DFT results

- HfO2, (001)-oriented film, around 8 angstroms thick, outermost hafnium swapped out for tungsten: DFT-PBEsol mean nearest-neighbour distance 1.930 Å, separation of the outermost nuclei along the surface normal 6.154 Å, first-neighbor distance from a substitutional site to the film's host atoms 1.859 Å
- NbTiCN (space group C2/m, #12), (010)-oriented surface, thickness t = 7.7 Å: DFT-r2SCAN mean nearest-neighbour distance 2.076 Å, film thickness measured between the outermost atomic centers 6.188 Å, minimum interatomic distance 2.005 Å